DFT (r2SCAN) predicts that Zr4CuInC2 [P-6m2, No. 187] has a free-carrier plasma energy without interband screening of 3.00 eV, an unscreened plasma energy (minimum over polarisation directions) of 1.50 eV, a position of the lowest plasmon resonance of 15.34 eV, a solar-weighted absorptance of an optically thick sample of 48 %, a VLT (10 nm film) of 35 % and a spectral width of the indefinite-permittivity range of 0.00 eV.

DFT (r2SCAN) predicts that Co2TiSn [P63/mmc, No. 194] has a free-carrier plasma energy without interband screening of 1.86 eV, an unscreened plasma energy (minimum over polarisation directions) of 1.72 eV, a position of the lowest plasmon resonance of 14.66 eV, a solar-weighted absorptance of an optically thick sample of 46 %, a VLT (10 nm film) of 19 % and a spectral width of the indefinite-permittivity range of 0.00 eV.

DFT (r2SCAN) predicts that ScZn2Ga [P4/mmm, No. 123] has a free-carrier plasma energy without interband screening of 6.34 eV, an unscreened plasma energy (minimum over polarisation directions) of 6.27 eV, a position of the lowest plasmon resonance of 13.87 eV, a solar-weighted absorptance of an optically thick sample of 37 %, a VLT (10 nm film) of 22 % and a spectral width of the indefinite-permittivity range of 0.00 eV.

DFT (r2SCAN) gives Zn4Ga4Al [I4/mmm, No. 139] a free-carrier plasma energy without interband screening of 10.77 eV, an unscreened plasma energy (minimum over polarisation directions) of 10.64 eV, a position of the lowest plasmon resonance of 13.67 eV, a plasmonic figure of merit −ε′/ε″ at 633 nm of 1.5, a solar-weighted absorptance of an optically thick sample of 10 % and a VLT (10 nm film) of 8 %.

DFT (r2SCAN) gives Re6RhPt [P-6m2, No. 187] a free-carrier plasma energy without interband screening of 4.92 eV, an unscreened plasma energy (minimum over polarisation directions) of 4.55 eV, a solar-weighted absorptance of an optically thick sample of 40 %, a VLT (10 nm film) of 16 %, a spectral width of the indefinite-permittivity range of 0.00 eV and an average interband contribution to Im(ε) in the 800–2500 nm range of 45.

DFT (r2SCAN) gives CaCuSn3 [Cmmm, No. 65] a free-carrier plasma energy without interband screening of 4.44 eV, an unscreened plasma energy (minimum over polarisation directions) of 2.38 eV, a position of the lowest plasmon resonance of 12.69 eV, a plasmonic figure of merit −ε′/ε″ at 633 nm of 0.07, a solar-weighted absorptance of an optically thick sample of 36 % and a VLT (10 nm film) of 20 %.

DFT (r2SCAN) gives HfV2H4 [I41/a] a free-carrier plasma energy without interband screening of 3.18 eV, an unscreened plasma energy (minimum over polarisation directions) of 2.86 eV, a position of the lowest plasmon resonance of 21.81 eV, a solar-weighted absorptance of an optically thick sample of 40 %, a VLT (10 nm film) of 18 % and a spectral width of the indefinite-permittivity range of 0.00 eV.

DFT (r2SCAN) gives MnPd5In4 [P4/mmm, No. 123] a free-carrier plasma energy without interband screening of 6.70 eV, an unscreened plasma energy (minimum over polarisation directions) of 6.03 eV, a position of the lowest plasmon resonance of 11.65 eV, a plasmonic figure of merit −ε′/ε″ at 633 nm of 0.85, a solar-weighted absorptance of an optically thick sample of 32 % and a VLT (10 nm film) of 45 %.

DFT (r2SCAN) gives CuRh2Se4 [Fd-3m, No. 227] a free-carrier plasma energy without interband screening of 1.93 eV, a solar-weighted absorptance of an optically thick sample of 56 %, a VLT (10 nm film) of 28 % and an average interband contribution to Im(ε) in the 800–2500 nm range of 12.

DFT (r2SCAN) predicts that SmRu4B4 [I41/acd] has a free-carrier plasma energy without interband screening of 2.29 eV, an unscreened plasma energy (minimum over polarisation directions) of 1.72 eV, a position of the lowest plasmon resonance of 20.96 eV, a solar-weighted absorptance of an optically thick sample of 44 %, a VLT (10 nm film) of 17 % and a spectral width of the indefinite-permittivity range of 0.00 eV.

DFT (r2SCAN) gives Ni6ZnAl [P4/mmm, No. 123] a free-carrier plasma energy without interband screening of 4.93 eV, an unscreened plasma energy (minimum over polarisation directions) of 4.73 eV, a position of the lowest plasmon resonance of 13.59 eV, a plasmonic figure of merit −ε′/ε″ at 633 nm of 0.53, a solar-weighted absorptance of an optically thick sample of 32 % and a VLT (10 nm film) of 21 %.

DFT (r2SCAN) gives ZrIrPdGa [I-4m2] a free-carrier plasma energy without interband screening of 1.89 eV, an unscreened plasma energy (minimum over polarisation directions) of 1.66 eV, a position of the lowest plasmon resonance of 14.38 eV, a solar-weighted absorptance of an optically thick sample of 45 %, a VLT (10 nm film) of 17 % and a spectral width of the indefinite-permittivity range of 0.00 eV.

DFT (r2SCAN) gives Ba2SnGe2 [Cmmm, No. 65] a free-carrier plasma energy without interband screening of 3.58 eV, an unscreened plasma energy (minimum over polarisation directions) of 3.10 eV, a position of the lowest plasmon resonance of 11.23 eV, a solar-weighted absorptance of an optically thick sample of 52 %, a VLT (10 nm film) of 37 % and a spectral width of the indefinite-permittivity range of 0.00 eV.

DFT (r2SCAN) gives Ba2MgIn6 [P-3m1, No. 164] a free-carrier plasma energy without interband screening of 3.55 eV, an unscreened plasma energy (minimum over polarisation directions) of 2.58 eV, a position of the lowest plasmon resonance of 10.33 eV, a plasmonic figure of merit −ε′/ε″ at 633 nm of 0.31, a solar-weighted absorptance of an optically thick sample of 34 % and a VLT (10 nm film) of 22 %.

DFT (r2SCAN) predicts that HoPtGe [Pnma, No. 62] has a free-carrier plasma energy without interband screening of 4.17 eV, an unscreened plasma energy (minimum over polarisation directions) of 3.68 eV, a position of the lowest plasmon resonance of 16.33 eV, a solar-weighted absorptance of an optically thick sample of 49 %, a VLT (10 nm film) of 34 % and a spectral width of the indefinite-permittivity range of 0.00 eV.

DFT (r2SCAN) predicts that KPt4Ge4 [I422, No. 97] has a free-carrier plasma energy without interband screening of 3.23 eV, an unscreened plasma energy (minimum over polarisation directions) of 3.07 eV, a position of the lowest plasmon resonance of 11.80 eV, a solar-weighted absorptance of an optically thick sample of 55 %, a VLT (10 nm film) of 19 % and a spectral width of the indefinite-permittivity range of 0.00 eV.

DFT (r2SCAN) predicts that YAu3Ga3 [P21/m] has a free-carrier plasma energy without interband screening of 4.43 eV, an unscreened plasma energy (minimum over polarisation directions) of 3.23 eV, a position of the lowest plasmon resonance of 13.21 eV, a plasmonic figure of merit −ε′/ε″ at 633 nm of 0.17, a solar-weighted absorptance of an optically thick sample of 35 % and a VLT (10 nm film) of 21 %.

DFT (r2SCAN) predicts that ScMn2SiC [Cmcm, No. 63] has a free-carrier plasma energy without interband screening of 2.93 eV, an unscreened plasma energy (minimum over polarisation directions) of 2.42 eV, a position of the lowest plasmon resonance of 18.85 eV, a solar-weighted absorptance of an optically thick sample of 49 %, a VLT (10 nm film) of 25 % and a spectral width of the indefinite-permittivity range of 0.00 eV.

DFT (r2SCAN) predicts that Cu4AlS4 [I-42m] has a free-carrier plasma energy without interband screening of 2.92 eV, a position of the lowest plasmon resonance of 1.30 eV, a spectral width of the transmission window above the plasmon of 1.25 eV, a solar-weighted absorptance of an optically thick sample of 70 %, a VLT (10 nm film) of 88 % and a spectral width of the indefinite-permittivity range of 0.00 eV.

DFT (r2SCAN) predicts that Ce8Re13B12 [R-3m, No. 166] has a free-carrier plasma energy without interband screening of 1.54 eV, a position of the lowest plasmon resonance of 16.89 eV, a solar-weighted absorptance of an optically thick sample of 42 %, a VLT (10 nm film) of 18 %, a spectral width of the indefinite-permittivity range of 0.00 eV and an average interband contribution to Im(ε) in the 800–2500 nm range of 44.

DFT (r2SCAN) gives Zr2CuAg [Pmma, No. 51] a free-carrier plasma energy without interband screening of 4.58 eV, an unscreened plasma energy (minimum over polarisation directions) of 4.25 eV, a position of the lowest plasmon resonance of 13.67 eV, a solar-weighted absorptance of an optically thick sample of 43 %, a VLT (10 nm film) of 16 % and a spectral width of the indefinite-permittivity range of 0.00 eV.

DFT (r2SCAN) gives CaY2Au4Al [R-3m, No. 166] a free-carrier plasma energy without interband screening of 3.68 eV, a position of the lowest plasmon resonance of 12.11 eV, a plasmonic figure of merit −ε′/ε″ at 633 nm of 0.37, a solar-weighted absorptance of an optically thick sample of 36 %, a VLT (10 nm film) of 27 % and a spectral width of the indefinite-permittivity range of 0.00 eV.

DFT (r2SCAN) gives BaSrPdAg [F-43m, No. 216] a free-carrier plasma energy without interband screening of 4.13 eV, a position of the lowest plasmon resonance of 1.13 eV, a spectral width of the transmission window above the plasmon of 0.00 eV, a solar-weighted absorptance of an optically thick sample of 50 %, a VLT (10 nm film) of 31 % and an average interband contribution to Im(ε) in the 800–2500 nm range of 6.9.

DFT (r2SCAN) predicts that NiPd3Ge4 [Pm, No. 6] has a free-carrier plasma energy without interband screening of 4.94 eV, an unscreened plasma energy (minimum over polarisation directions) of 4.39 eV, a position of the lowest plasmon resonance of 17.90 eV, a solar-weighted absorptance of an optically thick sample of 41 %, a VLT (10 nm film) of 20 % and a spectral width of the indefinite-permittivity range of 0.00 eV.